Simulation summary

When an extra H atom at the dangling bond of a C atom bound to three Si atoms near the interface in model 3 of SiO2 on the (0001) and (000-1) faces of 4H-SiC (d = 0.9 Å into 4H-SiC, interface 2: SiO2/C-face 4H-SiC(000-1)) is calculated with HSE (remark: one site in one model; shallow levels aren't counted; a lower structure may be missing), the stable charge state across the 4H-SiC band gap is 0.00 e.